Computed values

[r2SCAN+U] maxwellite (NaFeAsO4F): electron effective mass me* along the b direction = 9.6 m₀, conduction-band effective mass along the [101] axis = 13 m₀
[r²SCAN] HfSe2O6 [P2_1/c, No. 14]: electron effective mass me* along the b direction = 0.78 m₀, electron effective mass perpendicular to the bc plane = 0.89 m₀, electron effective mass along c = 2.5 m₀
[r2SCAN+rVV10] SrSb2S4 [P2_1/c, No. 14]: electron effective mass me* along the b direction = 1.5 m₀, electron mass 2° off the c-axis = 2.6 m₀, me* (2° from a*) = 3.4 m₀
[r2SCAN+U+rVV10] NiMn2O8 [P-3]: electron mass m* in the basal (ab) plane = 2.1 m₀, electron effective mass along c = 1.9 m₀
[r2SCAN+U] V2S3O12 [C2/c, No. 15]: electron effective mass me* along the b direction = 3.7 m₀, electron mass 6° off the c-axis = 3.8 m₀, me* (6° from a*) = 23 m₀
[r2SCAN+U] CrMnCoO4 [P4_122, No. 91]: electron mass m* in the basal (ab) plane = 0.60 m₀, electron effective mass along c = 1.6 m₀
[r²SCAN] Tl3Tm2ScS6 [C2/m]: me* at 9° from the ab-plane normal = 0.77 m₀, electron effective mass me* at 9° from a = 0.91 m₀, electron effective mass me* along the b direction = 0.98 m₀
[r²SCAN] Re2CaBa2N6 [C2/m, No. 12]: electron effective mass along c = 0.60 m₀, electron effective mass me* along the b direction = 1.1 m₀, electron effective mass perpendicular to the bc plane = 28 m₀
[r²SCAN] Hg2CuTeO6 [C2/m, No. 12]: me* at 9° from the ab-plane normal = 0.22 m₀, electron effective mass me* along the b direction = 0.23 m₀, electron effective mass me* at 9° from a = 0.29 m₀
[r²SCAN] GaBiO3 [Pmc2_1, No. 26]: conduction-band effective mass along a = 0.38 m₀, electron effective mass along c = 0.48 m₀, electron effective mass me* along the b direction = 0.49 m₀
[r2SCAN+rVV10] C11H18O3 [P21]: electron effective mass me* along the b direction = 2.5 m₀, conduction-band effective mass along a = 3.0 m₀
[r2SCAN+rVV10] AgLiAt2 [P3m1, No. 156]: electron mass m* in the basal (ab) plane = 0.17 m₀, electron effective mass along c = 0.20 m₀